Calculated properties

* sinoite (Si$_2$N$_2$O), (110) slab, 9.4 Å film: PBE+D3 (remark: doubtful: it includes the strain energy of another functional's geometry) surface energy 1.98 J/m²
* ordered Hf$_{0.5}$Ti$_{0.5}$Si, thin (100)-oriented layer, about 7 Å thick (on the ordered crystal's own axes), with V for the outermost Ti: PBEsol work function 4.07 eV
* CuPdSn$_8$ (space group No. 21): r²SCAN density of states within about 0.4 eV of the Fermi level 0.381 states/eV per atom, energy of mixing from CuSn4 and PdSn4 in the Ccce structure -0.684 meV/atom
* Ta3Al5 (space group P4/mmm), neutral Ta vacancy (site 1 of 3), 32-atom cell, Ta-rich: PET-OMat-S (machine-learned potential) formation energy 1.61 eV